DFT results

Task: estimate the hybrid DFT (HSE06) result for a near-interface Ge dangling bond with three Ge back-bonds at Al2O3/Ge(001) (0.5 Å inside the Ge from interface 2, where its bottom (001) surface meets Al2O3) (remark: one site in one model; one charge is only metastable; this method failed its lab check on Si and SiC).
Answer: ε(+1/0) − E_VBM, Ge -0.33 eV

Task: estimate the hybrid DFT (HSE06) result for oxygen vacancy near the GeO2/Ge(001) interface (interface 2, depth 4.9 Å into a-GeO2, 2 germanium neighbors) (remark: one site in one model; a metastable level; this method missed its lab check).
Answer: ε(-1/-2) − E_VBM, Ge 0.26 eV, trap level depth E_c − E_t for the -1/-2 transition, relative to E_c of germanium 0.41 eV, (-1/-2) charge transition level above the VBM of amorphous GeO2 3.57 eV and (-1/-2) charge transition level below the CBM of amorphous GeO2 1.62 eV